First-principles data

Calculations on N on O's site in amorphous In2O3 (at an O site originally bonded to In at 2.04 Å, In at 2.05 Å, In at 2.10 Å, Fermi level at the conduction band minimum, against ½N2 and ½O2) with HSE (remark: a learned potential made the glass; not checked against measurements, and a related check on crystals missed; one site in one model; may include the glass's own relaxation) yield an E^f (q = +1) of 4.34 eV and an E^f (q = -1) of 4.17 eV.

Calculations on chlorine substituting for oxygen in amorphous indium gallium zinc oxide (In:Ga:Zn = 3:1:1) (O site, d(In–O) = 2.06, 2.06, 2.17 Å in the defect-free cell, EF = E_CBM, chemical potentials from ½Cl2 and ½O2) with DD-PBE0 (remark: a learned potential made the glass; not checked against measurements; one site in one model) yield an E^f (q = +1) of 1.23 eV.

Calculations on V_O near the GeO2/Ge(001) interface (2.5 Å inside amorphous GeO2 from interface 2, site with 2 bonds to Ge, EF set at EV of Ge, exchange with O2 molecules) with r²SCAN (remark: one site in one model; not converged with the cell's size; not checked against measurements) yield a defect formation energy E_f for q = +1 of 4.48 eV.

Calculations on absorbed moisture (a single H2O, molecular or as two -OH groups) in amorphous indium-gallium-zinc oxide with a metal atom ratio of 5:1:6 (at a site beside a void where it rests at charge 0 as two hydroxyls, with O bonded to Zn at 2.09 Å, In at 2.27 Å, In at 2.30 Å, and O bonded to Zn at 1.96 Å, Zn at 2.05 Å, Zn at 2.23 Å, Fermi level at the conduction band minimum, against water vapour) with HISS (remark: a learned potential made the glass; not checked against measurements, and a related check on crystals missed; without dispersion; one site in one model; includes a lasting rearrangement of the glass) yield an E^f (q = 0) of -0.55 eV.

Calculations on F interstitial in amorphous InGaZnO4 (cooling rate 3 K/ps) (fluoride when the charge is -1, F bridging Zn, Zn and Ga at 1.96, 2.02 and 2.28 Å respectively, Fermi level at the CB minimum, μ_F taken from ½F2) with r²SCAN (remark: a learned potential made the glass; not checked against measurements; one site in one model; includes a lasting rearrangement of the glass) yield an E^f (q = -1) of -2.72 eV.

With HSE, we obtain for N on O's site in amorphous In-Ga-Zn oxide (In:Ga:Zn = 1:4:1) (at an O site originally bonded to Ga at 1.87 Å, Ga at 2.10 Å, In at 2.18 Å, Fermi level at the conduction band minimum, against ½N2 and ½O2) (remark: a learned potential made the glass; not checked against measurements, and a related check on crystals missed; a single hole may be bound too weakly; one site in one model) an E^f (q = 0) of 4.29 eV.

With r2SCAN+rVV10//rev-vdW-DF2, we obtain for BHOC(CH3)(CHC(CH3)(O)) adsorbed on Mo(321) (remark: the same calculation in rev-vdW-DF2 missed its lab check) a reaction energy of formation from gaseous BH3, H2O, CH4 and H2 of 0.44 eV.

Calculations on Ru(cyclo[CCHCHCHCHCH])(tmm) adsorbed on Ru(0001) (tmm: trimethylenemethane) with optB88-vdW//rev-vdW-DF2 (remark: the same calculation in rev-vdW-DF2 missed its lab check) yield a formation energy referenced to solid Ru and gas-phase CH4 and H2 of 8.25 eV.

With PBEsol on r2SCAN geometries, we obtain for a neutral C vacancy in MoC (P-6m2) (rich limits set by the pure elements or spontaneous vacancies, ignoring other compounds) (remark: not checked against measurements) a formation energy in the Mo-rich limit of 1.67 eV and a formation energy in the C-rich limit of 2.12 eV.

Calculations on Ti(C2H4)Br3 on Al-terminated Al3Ti(110) with RPBE//rev-vdW-DF2 (remark: the same calculation in rev-vdW-DF2 missed its lab check) yield a ΔEf [Ti(s), HBr(g), CH4(g), H2(g) reference] of -2.23 eV.

Calculations on Rh(CH3C(O)CHC(CH2)O)(CO)2 adsorbed on Si-terminated MnP-type RhSi(011) (axes b < a < c) with r2SCAN+rVV10//rev-vdW-DF2 (remark: the same calculation in rev-vdW-DF2 missed its lab check) yield a ΔEf [Rh(s), CH4(g), H2O(g), H2(g) reference] of 7.87 eV.

With rev-vdW-DF2, we obtain for CCHCHCO on the (211) surface of iridium (remark: this method missed its lab check) a formation energy taking CH4(g), H2O(g) and H2(g) as reference states of 3.66 eV.

With HSE06 (relaxed in HSE06), we obtain for interstitial F in amorphous In-Ga oxide (In:Ga = 1:1) (at a site where it rests at charge -1 as a fluoride ion, with F bonded to In at 2.17 Å, In at 2.18 Å, In at 2.24 Å, Fermi level at the conduction band minimum, against ½F2) (remark: a learned potential made the glass; not checked against measurements; one site in one model) an E^f (q = -1) of -2.98 eV.

With r²SCAN, we obtain for interstitial H near the interfaces of the Si(001)/SiO2/ZrO2 stack (1.7 Å into the amorphous SiO2 from interface 1, the upper (001) face of Si against SiO2, bonded to 1 O at charge +1, bonded to 1 Si at charge -1, Fermi level at the VBM of Si, against H2 molecules) (remark: one site in one model; probably a metastable form; not checked against measurements) a defect formation energy E_f for q = +1 of 0.87 eV and a defect formation energy E_f for q = 0 of 2.32 eV.

Calculations on CH3N(C)CH on the (111) surface of rhodium with optB88-vdW//rev-vdW-DF2 (remark: the same calculation in rev-vdW-DF2 missed its lab check) yield a formation energy taking CH4(g), NH3(g) and H2(g) as reference states of 3.52 eV.

Calculations on CC(O)CHC(CF2)O on the (111) surface of copper with optB88-vdW//rev-vdW-DF2 (remark: the same calculation in rev-vdW-DF2 missed its lab check) yield a reaction energy of formation from gaseous CH4, H2O, HF and H2 of 10.36 eV.